DFT results

L12 Pd3Sn (Pm-3m), Zn substituting for Pd, 1 in 24 by PBEsol -> calculated energy gap between occupied and unoccupied states 0.000 eV
normal spinel MgAl₂O₄, molybdenum dopant on an aluminum site, 1 in 16 by r2SCAN+rVV10 -> calculated energy gap between occupied and unoccupied states 2.672 eV